- diamond (carbon), point defect Au_C, total spin moment of 2 μB in the -1 charge state and 1 μB in the -2 charge state: HSE06 hybrid DFT configuration-coordinate difference ΔQ between the q = -1 and q = -2 equilibrium geometries 1.22 amu^½ Å, maximum ionic displacement between the -1 and -2 charge states 0.08 Å
- single H atom inserted into amorphous Ru80P20, 1.81, 1.87, 1.90 and 2.08 Å from four nearby ruthenium atoms, at one cell's lowest-energy site: r2SCAN meta-GGA (remark: a learned potential made the glass) Bader charge on H -0.17 e, approximate partial volume of H 1.9 Å^3, largest single-atom displacement in the host matrix (species: Ru) 0.07 Å